{"formula": "SnSiGe₂", "sg": "Pmn2₁, No. 31", "case": "neutral Sn vacancy defect (VSn), pure-element reservoirs, 32-atom supercell", "xc": "DFT-PBEsol", "formation energy E_f [eV]": 2.4}
{"formula": "InGaAl2O6", "sg": "Cm", "case": "neutral In-on-Al antisite (site 2 of 2), 30-atom cell, from the pure elements", "xc": "WC", "remark": "doubtful: it includes the strain energy of another functional's geometry", "formation energy E_f [eV]": 4.6}
{"formula": "NaCl-type hafnium carbide", "case": "neutral interstitial B (Bᵢ), Hf-rich environment, 32 atoms per supercell", "xc": "DFT (LDA)", "remark": "doubtful: it includes the strain energy of another functional's geometry", "formation energy E_f [eV]": 2.2}
{"formula": "Sn₃C₂Ge", "sg": "P3m1, No. 156", "case": "neutral interstitial Cu (Cuᵢ), pure-element reservoirs, 24-atom supercell", "xc": "SCAN", "remark": "doubtful: it includes the strain energy of another functional's geometry", "formation energy E_f [eV]": 1.2}
{"formula": "melilite-type Ba₂ZnGe₂O₇", "case": "neutral O vacancy defect (VO) (next to 1 Ge), pure-element reservoirs, 24-atom supercell", "xc": "DFT-PBEsol", "formation energy E_f [eV]": 3.4}
{"formula": "bcc tungsten", "case": "neutral W self-interstitial (Wᵢ), pure-element reservoirs, 32-atom supercell", "xc": "GFN1-xTB (tight binding)", "formation energy E_f [eV]": 12.9}
{"formula": "WMoS₂Se₂", "sg": "P6̄m2, No. 187", "case": "neutral Se antisite on the S site (SeS), pure-element reservoirs, 24-atom supercell", "xc": "PBE+D3(BJ)", "formation energy E_f [eV]": 0.4}
{"formula": "CaB₆ (calcium hexaboride)", "sg": "Pm3̄m, No. 221", "case": "neutral Ca vacancy defect (VCa), B-rich environment, 56 atoms per supercell", "xc": "DFT-PBE", "remark": "doubtful: it includes the strain energy of another functional's geometry", "formation energy E_f [eV]": 2.0}